DFT results

[r2SCAN+rVV10 on r2SCAN geometries] cubic Si in No. 227, (111) cleavage with Be replacing Si atoms at the fracture plane, 1.95 Be atoms/nm² (1 per 4 primitive surface cells), charge-neutral supercell, cleaved between atomic layers 2.36 Å apart (remark: not checked against measurements): change in rigid work of separation per Be atom relative to the pure crystal = -1.00 eV, peak cohesive stress in unrelaxed cleavage, approximated by the stress at r2SCAN's peak-stress opening = 21.1 GPa, relative change in cohesive strength vs. the pure crystal (estimated at the r2SCAN peak-stress separation) = -7.3 %